Calculated properties

Crystal; Symmetry; Method; Result
Th-Pt-In compound Th5Pt2In4; Pbam, No. 55; r²SCAN; "shear modulus 33 GPa; elastic modulus 89 GPa"
Ta-Co-Ni compound Ta3Co2Ni4; I4/mmm, No. 139; r²SCAN; "site magnetic moment (max.) 1.28 μB; μ_0M_s 0.00 T; absolute value of the spin polarization at EF 0.00 %; min(E_non-FM) − EFM -51 meV per magnetic atom"
LiAl5Sb4Te2; C2, No. 5; r2SCAN+rVV10; compression modulus 48 GPa
Nd-Pt-Be compound NdPt3Be2; Pnma, No. 62; r²SCAN; average volume per atom 16.6 Å^3/atom
RaSiSe3; Pnma, No. 62; r²SCAN; "shear modulus 20 GPa; elastic modulus 51 GPa"
BaIr2Be2; I4/mmm; a learned potential, on a structure that the potential relaxed and DFT didn't; "equilibrium volume V0 from ML force field relaxation only (no DFT relaxation) 18.68 Å^3/atom; MLFF formation energy E_form of the MLFF-optimised structure without DFT re-optimisation -0.336 eV per atom; MLIP energy above competing phases (MLIP-relaxed structure, no DFT relaxation) 120 meV/atom"
KNaBiS2; Pc; DD-r2SCANH with spin-orbit coupling; computed energy band gap 2.39 eV
Na2SiH6; P42/mnm, No. 136; r²SCAN; "density ρ 1.35 g cm⁻³; decomposition energy ΔEd (compound minus competing phases) 22 meV/atom; cohesive energy of the solid 2.43 eV per atom"